{"compound": "In4Pt2Zr5", "space_group": "Pnnm", "method": "DFT (r2SCAN)", "ρ [g/cc]": 9.40, "energy above the convex hull of competing phases [meV atom⁻¹]": 9, "cohesive energy per atom [eV atom⁻¹]": 5.21, "total density of states (TDOS) at EF [per eV per atom]": 0.51}
{"compound": "V2Si4O13", "space_group": "C2", "method": "r2SCAN+U", "formation energy from the elements [eV atom⁻¹]": -2.78}
{"compound": "Ti2ScCuS6", "space_group": "I41/amd", "method": "DFT (r2SCAN)", "compression modulus [GPa]": 76}
{"compound": "epsilon-Bi2O3", "space_group": "Pccn", "method": "DFT (r2SCAN)", "weighted surface energy of the Wulff shape [J/m2]": 0.28, "fraction of the Wulff shape covered by the predominant {hkl} family [%]": 72, "flatness of the Wulff construction": 2.27}